Simulation summary

AlGa3As2Sb2 (Pm, #6) | DFT (LDA) | theoretical energy gap between occupied and unoccupied states 0.000 eV
Al2NiO4 (Imma, #74), neutral Li interstitial, 28-atom cell, μi = μi(pure element) | MS1 (remark: doubtful: it includes the strain energy of another functional's geometry) | formation enthalpy 2.0 eV
V2CS2 (P-3m1) | rVV10 | E_form -0.8 eV atom⁻¹
Sn4CdTe5 (I4/m, #87), (100) face, film thickness 19.7 Å | optB86b-vdW | average DOS within approximately ±0.2 eV of the Fermi level 0.121 states/eV per atom
MnCoAl12 (Amm2), neutral Al vacancy (next to 9 Al and 2 Mn), 28-atom cell, from the pure elements | r²SCAN-L (remark: doubtful: it includes the strain energy of another functional's geometry) | formation enthalpy 1.4 eV
Ga2Pt4Ca3 (C2/m, #12), (110) face, film thickness 7.8 Å | r²SCAN+SOC (remark: doubtful: it includes the strain energy of another functional's geometry) | surface energy γ 1.1 J/m^2
NbTaAs2Se2 (C2/c, #15) | vdW-DF-cx | average DOS within approximately ±0.4 eV of the Fermi level 0.624 states/eV per atom
Y2Mg6Ca (P6/mmm, #191) | MACE-MPA-0 (machine-learned potential) | E_form -0.1 eV atom⁻¹
alpha-Pt2Si, substitutional Hf impurity at the Pt site, 1 in every 16 substituted | mBEEF (remark: doubtful) | substitution energy E_sub 1.3 eV
BaAsF (Cmcm, #63) | DFT-r2SCAN | a-axis length 4.513 Å | unit cell dimension b 14.74 Å | c lattice constant 4.331 Å | ρ 5.329 g/cc | mean distance to the closest neighbouring atom 2.598 Å | minimum nearest-neighbour distance 2.490 Å
NaScIn2Cl6 (R3), Te substituting for Cl (next to 1 Na and 1 Sc), 1 in 18 | DFT-r2SCAN | relative change in volume per atom -0.365 %
Y5BSe4 (I4/m, #87), substitutional Sc impurity at the Y site (next to 2 B and 4 Se), 1 in every 15 substituted | DFT (LDA) | average DOS within approximately ±0.4 eV of the Fermi level 0.347 states/eV per atom
LuNa3As2 (C2/m, #12) | DFT-PBEsol | compression modulus 42 GPa
Mo11V (Immm, #71), (001) face, film thickness 13.2 Å | DFT-r2SCAN | surface energy γ 3.0 J/m^2
PdCrP, (10-10) surface slab, ≈11 Å thick, Cr → Mn substitution at the outermost Cr sites | DFT-HSE06 | average DOS within approximately ±0.2 eV of the Fermi level 0.222 states/eV per atom | electron spin polarization in an energy window around EF 72.80 % | maximum atom-resolved spin moment 4.160 Bohr magnetons
Ge5Si (P31m, #157) | DFT-r2SCAN | a-axis length 6.867 Å | c lattice constant 6.543 Å
Hf2CoNi6 (C2/m) | BLYP | net magnetic moment μ 0.1 Bohr magnetons per atom
Cd2Zn3Se5 (I-4m2), Ga substituting for Zn (site 1 of 2), 1 in 9 | DFT-r2SCAN | a-axis length 4.140 Å | c lattice constant 29.65 Å | mean dopant-site bond length (CN = 4) 2.561 Å | relative change in volume per atom 1.502 %
GaInAsSb (P4mm, #99) | r²SCAN+SOC | volume 26 Å^3/atom
WMoTa2S8 (Pmm2, #25) | r²SCAN+D3(BJ) | mean W–neighbor distance (6 nearest neighbors) 2.418 Å
CuRbTe3 (C2/c, #15), (001) face, film thickness 15.4 Å | DFT (LDA) (remark: doubtful: it includes the strain energy of another functional's geometry) | surface energy γ 0.3 J/m^2
PbSnNb (Cc, #9) | optB88-vdW (remark: doubtful: it includes the strain energy of another functional's geometry) | E_mix (ref. NbSn2 and NbPb2, both Fddd) 7.322 meV per atom
wolframite NbInO4, substitutional Li impurity at the In site, 1 in every 8 substituted | AM05 (remark: doubtful: it includes the strain energy of another functional's geometry) | substitution energy E_sub 3.7 eV
AlMn (Pm-3m, #221) | DFT-r2SCAN | average DOS within approximately ±0.4 eV of the Fermi level 0.594 states/eV per atom | electron spin polarization in an energy window around EF -15.71 % | maximum atom-resolved spin moment 2.908 Bohr magnetons [measured: AlMn (τ, P4/mmm): ordered moment = 1.94 μB (for Mn)]